| Compound | Space group | Case | Theory | Remark | Electron band mass [mₑ] | measured |
|---|---|---|---|---|---|---|
| ordered Cd0.75Zn0.25Te0.25S0.25Se0.5 | Pm | periodic 2/2 multilayer | PBEsol | doubtful: the cells may differ in a second way, such as a distortion that only some of them made, so their differences needn't come from the stated change | 0.07 | - |
| AlN (aluminum nitride) | - | - | LDA | - | 0.30 | - |
| SrMgZnN2 | P2/c | periodic 2/2 multilayer | PBE | - | 0.15 | - |
| WSeS (tungsten sulfoselenide) | P-6m2 | periodic 4/4 multilayer | optB88-vdW | - | 0.68 | - |
| 4H-zinc selenide | P63mc | - | AM05 | - | 0.10 | ZnSe (F-43m): electron mass = 0.16 m_e (zone-centre band edge, estimated for 0 K) |
| ordered Sn0.5Ge0.5Te0.25S0.25Se0.5 | Pm | periodic 2/2 multilayer | rev-vdW-DF2 | doubtful: the gap is so narrow that the bands may be inverted | 0.22 | - |
| ZnCdSeTe | Pmm2 | 3 + 3 superlattice | PBEsol | - | 0.06 | - |
| ZrBr2Cl2 | P-1 | periodic 1/1 multilayer | PBE+D3(BJ) | doubtful: the k-points may have missed a band edge, or a crossing of bands | 3.10 | - |
| ordered Ta0.5Nb0.5N | Pmm2 | periodic 2/2 multilayer | LDA | - | 0.47 | - |
| CuPt-ordered Ga0.5Al0.5As | - | - | LDA | - | 0.04 | - |
| CaPbSn2F4I4 | P4mm | periodic 2/2 multilayer | SCAN | - | 0.46 | - |
| In2AlGaP2As2 | Pm | 1 + 1 superlattice | PBE | - | 0.04 | - |
| MoSTe | R3m | - | LDA | - | 0.47 | - |
| Cs2CdPbF6 | Fm-3m | 1 + 1 superlattice | PBE | - | 0.67 | - |
| ordered Al0.5Ga0.5N | P-4m2 | periodic 4/4 multilayer | PBEsol | - | 0.25 | - |
| AlSb (aluminum antimonide) | - | - | RPBE+D3(BJ) | - | 0.17 | electron mass = 0.3 m_e (approximate) |
| ordered GeS0.5Te0.5 | Cm | - | LDA | - | 0.18 | - |
| KNaLi2Cl2I2 | R3m | 1 + 1 superlattice | PBE | - | 0.40 | - |
| CaMg2Sb2 | P-3m1 | - | WC | - | 0.30 | - |
| PbTiO3 (lead titanate) | Amm2 | - | PBEsol | doubtful | 0.81 | - |
| ordered Zn0.5Cd0.5Te | P3m1 | periodic 2/2 multilayer | PBE | - | 0.06 | - |
| Sc2GaN3 | Immm | - | PBE | - | 0.39 | - |
| ordered Cs0.5Rb0.5O | Pmmm | periodic 2/2 multilayer | PBE | - | 0.56 | - |
| ordered CsSnI0.5Br0.5Cl2 | P4/mmm | periodic 1/1 multilayer | RPBE | - | 0.12 | - |
| SbAsSSeI2 | Pm | periodic 1/1 multilayer | optB88-vdW | - | 0.27 | - |
| SrS2 | I4/mmm | - | optB88-vdW | - | 1.14 | - |
| ordered SrZr0.5Ti0.5O3 | P4/mmm | periodic 2/2 multilayer | PW91 | - | 0.67 | - |
| ordered Al0.5Ga0.5P | P-4m2 | periodic 1/1 multilayer | GLLB-SC | - | 0.55 | - |
| KLiTe | P4/nmm | - | PBEsol | - | 0.24 | - |
| ordered Mo0.5W0.5SSe0.75Te0.25 | Pm | periodic 2/2 multilayer | rSCAN | - | 0.63 | - |
| ordered In0.5Ga0.5P0.5As0.5 | P-4m2 | periodic 2/2 multilayer | r²SCAN+rVV10 | - | 0.06 | - |
| Cs4LiAgBi2 | Amm2 | periodic 2/2 multilayer | PBE | - | 0.17 | - |